Simulation summary

| crystal | symmetry | theory | remark | result |
|---|---|---|---|---|
| Ca2ZnNiRu | Cm | HISS | - | calculated electronic band gap 0.00 eV |
| ZrPd<sub>6</sub>In | P4/mmm, no. 123 | r2SCAN | - | V/N 16.0 Å³ per atom |
| MoGe<sub>2</sub>C<sub>3</sub> | P3m1, no. 156 | PBEsol | - | V/N 12.2 Å³ per atom |
| Rh<sub>2</sub>GaSi<sub>2</sub> | C2/m, no. 12 | r2SCAN | - | V/N 14.6 Å³ per atom |
| Li<sub>2</sub>GaF<sub>5</sub> | P4/mmm, no. 123 | r2SCAN | - | electron effective mass 0.65 m0 |
| YZrIn | P63/mmc | PBEsol | - | ρλ perpendicular to the c-axis 20.86 10⁻¹⁶ Ω m²; ρ × λ parallel to the c axis 6.269 10⁻¹⁶ Ω m²; VRH Poisson's ratio 0.306; polycrystalline P-wave velocity 4.335 km/s; polycrystalline shear wave velocity 2.292 km/s; Debye temperature derived from elastic moduli 263.4 K |
| CaYIr4 | F-43m | LDA | - | electronic density of states near the Fermi level (within about 0.4 eV) 0.799 states/eV per atom |
| ordered Cd<sub>2</sub>NBr<sub>0.5</sub>I<sub>0.5</sub> | R-3m, no. 166 | r2SCAN | - | V/N 19.7 Å³ per atom |
| KNa2P | Fm-3m | LDA | - | bulk elastic modulus 29 GPa |
| ScZrRuCo | P4mm | optPBE-vdW | - | lowest zone-centre optic mode frequency (negative when imaginary) 115.4 cm-1 |
| ordered CsNbTe<sub>0.5</sub>S<sub>0.5</sub>Se<sub>2</sub> | P1, no. 1 | LDA | doubtful: it includes the strain energy of another functional's geometry | formation energy -0.88 eV atom⁻¹ |
| TaMn<sub>3</sub>S<sub>8</sub> | R-3m, no. 166 | rVV10 | - | magnetization M 0.67 μ_B/atom |